DFT results

MgVO2 (space group R-3m), (10-14) surface, ending in MgVO2 over MgVO2 by r2SCAN+U -> surface energy 1.26 J/m2
InSiTe<sub>3</sub> (space group #12), vacancy on the In sublattice, optimal growth conditions for forming the defect by r2SCAN+rVV10 with HSE06 band edges (remark: further charges may be stable) -> formation energy with Fermi level in mid gap 1.80 eV
α-Al<sub>2</sub>O<sub>3</sub> (space group #167), Mg substituting for Al adjacent to a vacancy on the Al sublattice by PBE0 (remark: Mg_Al–v_Al(+2) can rearrange into a lower defect; the host may rearrange around Mg_Al–v_Al(+2); Mg_Al–v_Al(+1) can rearrange into a lower defect; the host may rearrange around Mg_Al–v_Al(+1); Mg_Al–v_Al can rearrange into a lower defect) -> transition level above valence band (+2/+1) 0.90 eV
Ba<sub>10</sub>Cu<sub>5</sub>O<sub>17</sub> (space group #2) by r2SCAN -> formation energy -2.09 eV/atom
Ca<sub>2</sub>Pd<sub>2</sub>Al(001) slab (space group #15), top layer a half layer of Al, then Ca by r2SCAN -> mean surface energy 1.13 J/m², mean tensile surface stress averaged over directions 1.1 N/m
zinc-blende SiGe (space group F-43m), Sn on Ge's site next to a vacancy of Ge, an ordered alloy by HSE06 (remark: Sn_Ge–v_Ge(-2) can rearrange into a lower defect; Sn_Ge(0) can rearrange into a lower defect; v_Ge(-2) can rearrange into a lower defect) -> binding energy (positive if they attract) (Sn_Ge(0) + v_Ge(-2) → Sn_Ge–v_Ge(-2)) 0.27 eV
Sr<sub>2</sub>SnO<sub>4</sub> (space group #64), neutral vacancy on the Sr sublattice, under strontium-rich conditions by r2SCAN -> formation energy 9.33 eV
Ti7WN8 (space group Fm-3m), N migration by the vacancy mechanism, path: the easiest by r2SCAN on a learned potential's paths -> migration barrier 3.36 eV
ZnTe (space group F-43m), interstitial H, in the growth that favours it most by r2SCAN+rVV10 with HSE06 band edges -> formation energy with Fermi level at valence band top (charge +1) 1.27 eV, formation energy with Fermi level at valence band top (charge -1) 3.30 eV
ZnNi2O4 (space group I41/a), (101) surface, ending in half a plane of Ni over Zn by r2SCAN -> work function 4.29 eV
Nb<sub>2</sub>S<sub>9</sub>(01-1) slab (space group #2), top layer 3 S, then S, from the bulk band edges by r2SCAN+rVV10 -> ionization potential 5.23 eV
CuAlTeSe(011) slab (space group #24), top layer Te, then Al and, on the other side, top layer Cu, then Se by r2SCAN -> mean surface energy 0.43 J/m², mean tensile surface stress averaged over directions 0.0 N/m
GeVTe<sub>3</sub>(001) slab (space group #2), top layer 3 Te, then Ge by r2SCAN+rVV10 -> cleavage energy 20.9 meV/Å², tensile surface stress averaged over directions 0.3 N/m
NiSO<sub>4</sub>(110) slab (space group #63), top layer a half layer of Ni, then O by r2SCAN+U -> theoretical gap at face 3.04 eV
wolframite-type GaTaO<sub>4</sub>, Mg substituting for Ga by DD-RSH-CAM -> emission width at 300 K (electron capture at charge 0) 0.81 eV
ordered ZnSe<sub>0.2</sub>S<sub>0.8</sub>(001) slab (space group #119), top layer a half layer of Zn, then S, Zn and Se, from the bulk band edges by HSE06 -> ionization potential 6.11 eV